When V4Mn5O12 (C2/c) is calculated with LDA, the density of states within about 0.4 eV of the Fermi level is 0.817 states/eV per atom, the spin polarisation near the Fermi level is 37.56 % and the largest spin moment on one atom is 4.201 μB.